DFT results

According to r²SCAN+D3(BJ), orthorhombic zinc silicon nitride ((001)-plane biaxial strain: +1%, cell clamped out of plane) has a min. optical phonon freq. at Γ (imag. as negative) of 143.9 1/cm, a one-third of the trace of the high-frequency dielectric tensor of 4.806 and a n_∞ (orientational average) of 2.192. Experimentally, ZnSiN2 (Pna21) has a refractive index of 2.179 (film, at 676.4 nm, in the basal plane, TE min guided mode, assumed to be n_x).